Simulation summary

Task: estimate the r2SCAN+rVV10 result for a surface Al atom (bonded to 6 Ru and 3 Al, and to Sn of the adsorbate; 0.1 Å below the adsorbate-free surface's top heavy atom; one of 2 alike) beside intact adsorbed Sn(NMe2)4 on clean RuAl(110) (at a coverage of 1.00/nm²) (remark: partly dissociated, with a bond stretched by over 18%; at best metastable, as a reacted form is lower).
Answer: shortest Al–Ru bond 2.46 Å, largest bonded Al–Ru distance 2.62 Å, minimum Al–Al bond length 2.81 Å, upper end of the Al–Al bond-length range 2.93 Å and surface–adsorbate Al–Sn bond length 2.89 Å

Q: What does rev-vdW-DF2 give for Mo(C2H4)Cp2Cl adsorbed on Mo(110) (remark: some starts fell apart, so it may be short-lived)?
A: The d(Mo–H) in the adsorbate is 2.17 Å and the d(Mo–Cl) in the adsorbate is 2.68 Å.

Q: What does transition-state theory on HSE06-D3(BJ)//r2SCAN+rVV10 give for the reaction MoCl5 → MoCl4* + Cl* at a full inhibitor layer of bis(dimethylamino)dimethylsilane (bound by SiMe2(NMe2)2 + H* → SiC4H12N* + C2H7N; 2.0 per nm²) on a-TiO<sub>2</sub> with an OH site density of 4.1 sites/nm² (cell footprint 1.46 nm², gas pressure set to 10 Pa) (remark: not checked against measurements; in the adsorbed product the ligand only bridges to the surface; its electronic state is in doubt; one patch of a glass that a learned potential made; the adsorbed precursor is ionized, so this holds only at about one per cell; the product can fall back, so it assumes a further step that takes 1 s; with estimated vibrations)?
A: The log10 of the net rate per site in s⁻¹ at 250 °C, ignoring competing reactions is -7.1, the log10 of the net rate per site in s⁻¹ at 400 °C, ignoring competing reactions is -8.6 and the log10 of the net rate per site in s⁻¹ at 550 °C, ignoring competing reactions is -9.6.

Q: What does r2SCAN+rVV10 give for AlMe3 adsorbed on TiN(111), with a full layer of F in the places of the next N (1.08 intact molecules per nm²) (remark: an idealized termination)?
A: The sum of the net atomic Bader charges over the adsorbate is 0.05 e and the work function change upon adsorption is 0.53 eV.

Task: estimate the PBEsol on r2SCAN geometries result for Cu on Ru's site at the I2 stacking fault on (0001) in hexagonal Ru (P6<sub>3</sub>/mmc) (remark: not checked against measurements; the reference site may not be converged).
Answer: ΔE<sub>seg</sub> (site adjacent to the fault plane, nearest position, negative = segregation favored) -0.351 eV

Q: What does harmonic transition-state theory on RPBE//rev-vdW-DF2 give for cleavage of iodine from surface-bound SiFI₃, with SiFI₂ and I both staying adsorbed, on Mo₃Si(110) terminated by silicon (remark: the barrier may be too low, as DFT didn't follow the whole path)?
A: The log10(k<sub>f</sub>/s⁻¹) at 200 °C is 10.9, the log10(k<sub>f</sub>/s⁻¹) at 300 °C is 11.2, the log10(k<sub>f</sub>/s⁻¹) at 400 °C is 11.4, the log10 of the site-normalized backward rate constant in s⁻¹ at unit coverages, 300 °C is 4.9 and the reactive sticking coefficient at 300 °C (log10) is -0.2.

Task: estimate the RPBE//rev-vdW-DF2 result for Cl loss from SiH<sub>2</sub>Cl* to give SiH<sub>2</sub>* and Cl* on the Si-terminated (210) facet of HfSi (axis convention b < c < a).
Answer: forward barrier E<sub>a</sub>,fwd, referenced to the adsorbed reactant 0.03 eV

Q: What does transition-state theory on RPBE//r2SCAN+rVV10 give for the reaction N-H* + Si2Cl6 → N-Si(SiCl3)Cl2* + HCl (first ligand exchange; SiCl3 = trichlorosilyl) on β-Si<sub>3</sub>N<sub>4</sub>(0001) bearing 6.0 NH<sub>2</sub> groups and 6.0 NH groups per nm² (1.50 nm² surface cell) (remark: r2SCAN+rVV10 missed its lab check on barriers)?
A: The log10 r (r in s⁻¹ per free site), from the gas phase at 1 Torr and 100 °C is -20.8, the log10 r (r in s⁻¹ per free site), from the gas phase at 1 Torr and 200 °C is -16.6, the log10 r (r in s⁻¹ per free site), from the gas phase at 1 Torr and 300 °C is -13.8 and the log10 r (r in s⁻¹ per free site), from the gas phase at 1 Torr and 400 °C is -11.9.

Task: estimate the optB88-vdW//r2SCAN+rVV10 result for a full inhibitor layer of butanethiol (bound by BuSH + OH* → C4H9S* + H2O) on hydroxylated hexagonal La2O3(0001), with 10.0 OH per nm² (1.20 nm² cell, 5.8 molecules per nm²) (remark: r2SCAN+rVV10 missed its lab check on layers' densities and losses; the slab has a lower form).
Answer: total reaction energy of the layer divided by its number of molecules -0.17 eV and ΔE<sub>rxn</sub> for re-adsorbing the most weakly bound molecule -0.08 eV

Task: estimate the rev-vdW-DF2//r2SCAN+rVV10 result for SF<sub>6</sub> on amorphous Al<sub>2</sub>O<sub>3</sub> (7.2 F per nm²) (0.90 intact molecules per nm²) (remark: not checked against measurements; one small patch, and a learned potential made the glass; the surface is metastable, as it has a lower form).
Answer: ΔE<sub>ads</sub> (negative means binding) -0.31 eV

Q: What does r2SCAN+rVV10 give for a single Cu adatom on Cu(100) under 3% of biaxial compression (remark: this method missed its lab check on metal adatoms)?
A: The ΔE<sub>ads</sub> from the free atom (negative = exothermic) is -3.392 eV.

Q: What does PBEsol on rescaled r2SCAN geometries give for a free-standing 0.62 nm thick (111) film of cubic NiSi<sub>2</sub> (Fm-3m) (6-atomic-layer slab, Si-terminated on both sides, unrelaxed spacing of 0.78 Å to the subsurface Ni layer, ordered N adlayer of 8 atoms/nm² on the top surface) (remark: not checked against measurements)?
A: The [E(slab + n N) − E(slab) − (n/2) E(N<sub>2</sub>)]/n without ZPE is 1.14 eV.